Calculated properties

When antisite phosphorus on the gallium sublattice in GaP (+1 charge state, T$_d$ symmetry) is calculated with RPBE at r2SCAN's lattice (remark: the cell may be too small), the mean distance from P to 4 P neighbours (for the defect's P, 64-site cell, one k-point) is 2.311 Å.